At the r2SCAN on r2SCAN+rVV10 geometries level, a surface Ge atom (bonded to 3 Ge, and to Cl of the adsorbate; 0.6 Å below the adsorbate-free surface's top heavy atom; one of 2 alike) beside the adsorbed product of the step ZrCl4 → ZrCl3* + Cl* on Ge(100)-p(2×2) (clean, buckled dimers) (surface coverage 0.78 nm⁻²) (remark: the product may have lower forms) shows a Q<sub>Bader</sub> of Ge (ground state) of 0.29 e and a Bader charge on core-ionised Ge, counting the hole's positive charge of 0.05 e. According to r2SCAN, an added Ge atom in a-Ru<sub>70</sub>Ta<sub>30</sub> (relaxation started from the biggest holes in the network, averaged over sites) (remark: a learned potential made the glass) has a net Bader charge on Ge at the saddle point of the lowest-barrier jump of -0.11 e, a Bader volume of Ge at the saddle point of the lowest-barrier hop of 14.0 Å3, a Ge magnetic moment at the saddle point of the easiest hop of 0 μ_B and a d<sub>min</sub>(Ge–X), X = any atom, at the lowest-energy-barrier saddle point of 2.37 Å. At the r2SCAN level, Ge diffusion via vacancies in hexagonal NbN [P-6m2, no. 187] (substituting for Nb, as a complex with a vacant Nb site) shows a Bader atomic charge of germanium in the transition-state configuration of 0.64 e, a transition-state germanium magnetic moment of 0 μ_B, a transition-state relaxation volume of 0.3 Å3, a closest Ge-N contact in the saddle-point configuration of 2.23 Å and a closest Ge-Nb contact in the saddle-point configuration of 2.71 Å. According to r2SCAN, an extra Ge atom in amorphous TiB2 (relaxed from the largest voids, mean over sites) (remark: a learned potential made the glass) has a Q<sub>B</sub>(Ge), relaxed site of -0.10 e, a Bader volume of Ge at its equilibrium site of 15.2 Å3, a m_Ge at the local minimum of 0 μ_B and a shortest interatomic distance from Ge after relaxation of 2.06 Å.